Simulation summary

With r2SCAN+rVV10, we obtain for an O atom (in C10H14CuO4; bonded to C, and to Mo of the surface) of the adsorbed product of the step Cu(acac)2 → Cu(acac)* + acac* on clean Mo(110) (at a coverage of 0.89/nm²) (remark: the product may have lower forms) an O–C bond length of 1.37 Å, an O–Mo bond length to the surface of 2.00 Å and a vertical offset Δz from the highest non-H atom of the pre-adsorption surface of 2.1 Å.